With r2SCAN+rVV10//rev-vdW-DF2, we obtain for adsorbed Si2H6 on Si-terminated C54-TiSi2(111) (remark: the same calculation in rev-vdW-DF2 missed its lab check on binding energies; some starts fell apart, so it may be short-lived) a harmonic free energy of adsorption at 10 Pa (200 °C) of 0.55 eV, a harmonic free energy of adsorption at 10 Pa (300 °C) of 0.78 eV and a harmonic free energy of adsorption at 10 Pa (400 °C) of 1.02 eV. With optB88-vdW//rev-vdW-DF2, we obtain for CHCNH2(ads) on NiSi(111) with Ni/Si termination (remark: the same calculation in rev-vdW-DF2 missed its lab check on binding energies) a harmonic free energy of adsorption at 10 Pa (200 °C) of -1.71 eV, a harmonic free energy of adsorption at 10 Pa (300 °C) of -1.42 eV and a harmonic free energy of adsorption at 10 Pa (400 °C) of -1.13 eV. Calculations on CH3NH2/HfSi(210) (Si termination, lattice parameters b < c < a) with optB88-vdW//rev-vdW-DF2 (remark: the same calculation in rev-vdW-DF2 missed its lab check on binding energies) yield a harmonic free energy of adsorption at 10 Pa (200 °C) of -0.28 eV, a harmonic free energy of adsorption at 10 Pa (300 °C) of -0.04 eV and a harmonic free energy of adsorption at 10 Pa (400 °C) of 0.19 eV. Calculations on CH3CH(CH3)NH2 adsorbed on Si-terminated CoSi2(111) with optB88-vdW//rev-vdW-DF2 (remark: the same calculation in rev-vdW-DF2 missed its lab check on binding energies) yield a harmonic free energy of adsorption at 10 Pa (200 °C) of 0.04 eV, a harmonic free energy of adsorption at 10 Pa (300 °C) of 0.29 eV and a harmonic free energy of adsorption at 10 Pa (400 °C) of 0.54 eV. Calculations on SiCl2/Rh(211) with RPBE//rev-vdW-DF2 (remark: the same calculation in rev-vdW-DF2 missed its lab check on binding energies; some starts fell apart, so it may be short-lived) yield a harmonic free energy of adsorption at 10 Pa (200 °C) of -1.51 eV, a harmonic free energy of adsorption at 10 Pa (300 °C) of -1.25 eV and a harmonic free energy of adsorption at 10 Pa (400 °C) of -0.99 eV. With rev-vdW-DF2, we obtain for adsorbed Al(CH3)Cl2 on Al-terminated θ-CuAl2(001) (remark: this method missed its lab check on binding energies) a harmonic free energy of adsorption at 10 Pa (200 °C) of -0.33 eV, a harmonic free energy of adsorption at 10 Pa (300 °C) of -0.07 eV and a harmonic free energy of adsorption at 10 Pa (400 °C) of 0.18 eV. Calculations on Hf/N-terminated HfN(100) with adsorbed cyclo-CH(CH3)CH2CH2CH2CH2 with optB88-vdW//rev-vdW-DF2 (remark: the same calculation in rev-vdW-DF2 missed its lab check on binding energies; the program warned about an electronic state) yield a harmonic free energy of adsorption at 10 Pa (200 °C) of 0.48 eV, a harmonic free energy of adsorption at 10 Pa (300 °C) of 0.72 eV and a harmonic free energy of adsorption at 10 Pa (400 °C) of 0.96 eV. With r2SCAN+rVV10//rev-vdW-DF2, we obtain for CH4 adsorbed on Ir(111) (remark: the same calculation in rev-vdW-DF2 missed its lab check on binding energies) a harmonic free energy of adsorption at 10 Pa (200 °C) of 0.62 eV, a harmonic free energy of adsorption at 10 Pa (300 °C) of 0.77 eV and a harmonic free energy of adsorption at 10 Pa (400 °C) of 0.92 eV.